Calculated properties

hexagonal Hf [P63/mmc], rhenium diffusing by the vacancy mechanism, occupying the Hf lattice site, associated with a missing Hf atom | r2SCAN | magnetic moment of Re at the transition state 0 μ_B | saddle-point relaxation volume -18.1 Å³ | shortest Re–Hf separation in the transition-state geometry 2.50 Å